Computed values

HSE06 on r2SCAN geometries predicts that an O atom (bonded to 3 In and 1 Zn; 2.66 Å from the defect) at interstitial H (charge -1; as H on metal; nearest metals In at 2.0 Å, In at 2.0 Å, Zn at 2.8 Å, In at 2.9 Å and In at 3.8 Å) in amorphous In-Zn oxide (In:Zn = 1:1) (remark: such values missed their lab check; a learned potential made the glass; usually not the lowest form at this charge) has a ¹⁷O C_Q of -2.21 MHz. HSE06 on r2SCAN geometries predicts that an O atom (neighbours Ga at 1.83 Å (which has 2 O), Ga at 1.90 Å (4 O), In at 2.12 Å (5 O); 2.72 Å from the defect) at an O vacancy holding one H (charge 0; as H on metal; the missing O was bonded to 2 In and 1 Ga; nearest metals Ga at 1.9 Å, In at 2.0 Å, In at 2.3 Å, Ga at 3.3 Å and Zn at 3.4 Å) in amorphous In-Ga-Zn oxide (In:Ga:Zn = 3:2:1) (remark: not checked against measurements; a learned potential made the glass; it may ionize in a larger cell; this form is never the stable one in HSE06) has a ¹⁷O isotropic hfcc of -40.6 MHz, a principal ¹⁷O hyperfine coupling constant of smallest magnitude of -32.1 MHz, a ¹⁷O hyperfine tensor eigenvalue of second-largest magnitude of -32.7 MHz and a largest-magnitude principal value of the ¹⁷O hyperfine tensor of -57.1 MHz.